Within DFT (r2SCAN), ilmenite-type LiTaO₃ is found to have an average Bader volume of Li of 3.3 Å^3, an average Bader volume of Ta of 9.2 Å^3 and an average Bader volume of O of 14.4 Å^3.
Within DFT (r2SCAN), ScPdAl2 [Cmcm] is found to have a compression modulus of 113 GPa.